Calculated properties

Formula	Symmetry	System	Functional	IP [eV]
HgZn2Te3	P3m1	(11-20) surface, 6.6 Å film	PBEsol	5.1
Rb$_4$KF$_5$ (100)	#87	8.8 Å film	PBEsol	5.6
Y2Se3	Fddd	(001) surface, 12.1 Å film	r²SCAN	5.5
Pb2Ti3O8	C2/m	(110) surface, 16.0 Å film	r2SCAN+rVV10	5.4